Compound	Symmetry	Functional	Remark	Magnetic moment [μB per atom]
Ti2Br	P-3m1	rev-vdW-DF2	-	0.0
Zr2AgIn	I4/mmm	r²SCAN	the magnetic order is undecided	0.0
LuMn2Ge2	I4/mmm	GGA-PBE	-	0.0
Be3CO2N2	P-4m2	GGA-PBE	-	0.0